Within r²SCAN, the (110) surface of AuCu3-type ScIn3 (Pm-3m) (ending in half a plane of ScIn over 2 In) is found to have a work function of 3.9 eV. A (10-10) slab of Pt₂Sn₃ (P6₃/mmc) (outermost layer a half layer of Sn, subsurface PtSn) was studied in r²SCAN, where its work function equals 4.5 eV.